DFT results

Within r2SCAN, a Be_Ga-V_As pair in zinc-blende GaAs (lowest-energy configuration for each charge state) is found to have a lowest eigenvalue of the elastic dipole tensor in charge state 0 (positive for lattice expansion) of -16.2 eV, a middle principal value of the elastic dipole tensor P_ij at q = 0 (positive = expands the crystal) of -6.3 eV and a maximum eigenvalue of the elastic dipole tensor P_ij for q = 0 (positive = expansive) of -3.0 eV.

Within optB88-vdW//rev-vdW-DF2, N(CH3)2* on NbSi2(10-12) (Si-terminated) with 5.9 N per nm² pre-adsorbed (1.53 nm² surface supercell) (remark: the same calculation in rev-vdW-DF2 missed its lab check on clean surfaces; the surface itself rearranges; the layer has a lower arrangement that the search missed) is found to have a formation energy E_f with respect to gaseous CH4, NH3 and H2 of 0.47 eV and an E_ads − E_ads(clean surface), positive if weaker of -0.03 eV.

C on O's site in monoclinic ZrO2 in P21/c (on the O site with 3 Zr neighbours at a mean 2.09 Å, net spin 0 μB at charge +4 and 1 μB at charge +3) was studied in HSE06 (remark: it has rearranged away from the named sites), where its ΔQ (+4/+3) equals 2.32 amu^½ Å and its largest single-atom relaxation between charge states +4 and +3 equals 0.20 Å.

Within r2SCAN ΔSCF on r2SCAN+rVV10 geometries, a C atom (bonded to 3 H and C) of intact adsorbed Pt(MeCp)Me3 on bare Rh(111) (coverage 1.01 per nm²) (remark: its lab check passed, but had no case like this; partly dissociated, with a bond stretched by over 18%) is found to have a binding energy of the C 1s photoemission line (zero at the Fermi level, calibrated using one measured line) of 284.02 eV.

A Zn atom (bonded to 5 O; 2.62 Å from the defect) at an O vacancy with one H 3.7 Å away (charge -1; as H on metal; the missing O was bonded to 1 In, 1 Ga and 1 Zn; the metals nearest to the vacant site are In at 2.2 Å, In at 2.6 Å, Ga at 3.3 Å, Zn at 3.6 Å and Ga at 3.8 Å) in amorphous In-Ga-Zn-O (In:Ga:Zn = 2:1:1) was studied in LAK on r2SCAN geometries (remark: such values missed their lab check; a learned potential made the glass; it may ionize in a larger cell; metals trap two of the electrons, and in HSE06 such forms are almost never as stable as charge +1; includes a lasting rearrangement of the glass), where its nuclear quadrupole coupling constant C_Q of ⁶⁷Zn equals 22.7 MHz.

Al(iPrNC(CH3)NiPr)(CH3)2 on Al-terminated Ni2Al3(10-11) (iPr-amd: N,N'-diisopropylacetamidinate) was studied in r2SCAN+rVV10//rev-vdW-DF2 (remark: the same calculation in rev-vdW-DF2 missed its lab check; some starts fell apart, so it may be short-lived), where its binding energy to the surface (negative if bound) equals -1.86 eV and its E_form using solid Al and CH4, NH3 and H2 gases as references equals 5.79 eV.

An Au_Si-Mn_i pair in c-Si (charge -1, spin 5/2, about C3v symmetry, nucleus: Si with 3 Si at 2.32 Å and 1 Au at 2.33 Å, 4.84 Å from the atom with the most spin) was studied in HSE06 (remark: sensitive to the k-mesh), where its Voronoi atomic spin population ρ equals -0.012 electrons, its PAW-sphere s spin population of the atom equals -0.002 electrons, its p-projected spin magnetization within the atom's PAW sphere equals -0.005 electrons and its N_d↑ − N_d↓ in the atom's PAW sphere equals 0.001 electrons.

Rh_C in diamond (C) (charge 0, spin 1/2, about C3v symmetry, nucleus: C with 3 C at 1.49 Å and 1 Rh at 1.83 Å, with the most spin) was studied in r2SCAN on HSE06 geometries (remark: in a test radical the isotropic part was over 25% off the all-electron value), where its isotropic HFCC for ¹³C equals 70.8 MHz and its anisotropic ¹³C HFC A_aniso (A∥ = A_iso + 2A_aniso) equals 44.5 MHz.